Within r²SCAN+rVV10, Ba3Au2O (Cmcm) is found to have an absolute reflectance anisotropy between polarizations at 633 nm of 50 points, an average interband ε_2 from 800 to 2500 nm of 19.0, a mean absorption cross section per unit volume of a small sphere in water at wavelengths from 700 to 1350 nm of 17.0 μm² per μm³ and a mean absorption cross section per unit volume of a small sphere in water at wavelengths from 400 to 700 nm of 21.9 μm² per μm³.
Within r2SCAN, SrHf3N4 (P63/mmc) is found to have an absolute reflectance anisotropy between polarizations at 633 nm of 15 points, an average interband ε_2 from 800 to 2500 nm of 14.4, a mean absorption cross section per unit volume of a small sphere in water at wavelengths from 700 to 1350 nm of 7.1 μm² per μm³ and a mean absorption cross section per unit volume of a small sphere in water at wavelengths from 400 to 700 nm of 38.5 μm² per μm³.
Cu2MnS3 (Fdd2) was studied in r2SCAN, where its absolute reflectance anisotropy between polarizations at 633 nm equals 3 points, its average interband ε_2 from 800 to 2500 nm equals 4.2, its mean absorption cross section per unit volume of a small sphere in water at wavelengths from 700 to 1350 nm equals 30.8 μm² per μm³ and its mean absorption cross section per unit volume of a small sphere in water at wavelengths from 400 to 700 nm equals 12.8 μm² per μm³.
In3Se4 (R-3m) (wavelength: 633, thickness: 10) was studied in r2SCAN, where its absolute reflectance anisotropy between polarizations at 633 nm equals 5 points.